Compound & Space group & Case & Method & Remark & Result \\
\hline
Sc2GeSb2Te7 & P-3m1, No. 164 & Bi(Te) defect (next to 3 Sc), site fraction 1/21 & r2SCAN+rVV10 & doubtful: the moment doesn't fit the electron count, so bands are partly filled on this k-mesh & calculated maximum gap around the Fermi energy 0.268 eV; calculated occupied-unoccupied gap 0.000 eV \\
Mg2LaPt2 & I4/mmm, No. 139 & - & r2SCAN+SOC & doubtful: it includes the strain energy of another functional's geometry & enthalpy of formation -0.94 eV atom⁻¹ \\